Calculated properties

With r2SCAN+D3(BJ)-ATM+SOC, we obtain for Zr2Pd2Au (Cmcm, No. 63) a DOS within ~0.2 eV of E_F of 0.605 states/eV per atom.

With hybrid DFT (HSE06), we obtain for the (100) surface plane of FePd2Ni5 (I4/mmm, No. 139) (3.6 Å thick) a DOS within ~0.2 eV of E_F of 0.263 states/eV per atom, a spin polarisation near the Fermi level of -25.55 % and a maximum site-projected spin moment of 3.308 Bohr magnetons.

Calculations on the (010) surface of Sc6Te2Se (C2/m) (3.8 Å film) with DFT-PBEsol yield a DOS within ~0.2 eV of E_F of 1.619 states/eV per atom.

With DFT (r2SCAN), we obtain for a (100)-oriented slab of WRh2Co (~8 Å slab cut parallel to {0001} of the hexagonal parent structure, with Cu occupying the outermost Co sites) (remark: doubtful: a missing or small moment may come from starting with too little spin, or none) a DOS within ~0.2 eV of E_F of 0.706 states/eV per atom.

With DFT-PBEsol, we obtain for the (0001) surface of PtAg (P-3m1) (9.5 Å film) a DOS within ~0.2 eV of E_F of 0.891 states/eV per atom.

With HSE06+D3(BJ), we obtain for an ultrathin sheet of RuS (P4/nmm, No. 129) (2-layer stack) a DOS within ~0.2 eV of E_F of 0.211 states/eV per atom.

Calculations on the (100) surface of Cu8Se (I4/mmm) (3.9 Å film) with hybrid DFT (HSE06) (remark: doubtful) yield a DOS within ~0.2 eV of E_F of 0.186 states/eV per atom.

With PBEsol+SOC, we obtain for the (100) surface plane of Ir2Co (C2/m, No. 12) (4.7 Å thick) a DOS within ~0.2 eV of E_F of 1.465 states/eV per atom, a maximum site-projected spin moment of 1.300 Bohr magnetons and a maximum magnitude of the site-projected orbital moment of 0.053 Bohr magnetons.

With DFT-PBEsol, we obtain for the (11-20) surface plane of AuCuSn2 (R-3, No. 148) (11.0 Å thick) a DOS within ~0.2 eV of E_F of 0.451 states/eV per atom.

With HLE17, we obtain for the (110) surface plane of Sc4AuSe3 (P2/c, No. 13) (9.8 Å thick) a DOS within ~0.2 eV of E_F of 0.839 states/eV per atom.

With DFT (r2SCAN), we obtain for the (11-20) surface plane of Zr2W2C3 (R-3m, No. 166) (4.7 Å thick) a DOS within ~0.2 eV of E_F of 0.447 states/eV per atom.

With DFT (r2SCAN), we obtain for the (010) surface plane of TaSiC2 (Cm, No. 8) (6.5 Å thick) (remark: doubtful) a DOS within ~0.2 eV of E_F of 0.130 states/eV per atom.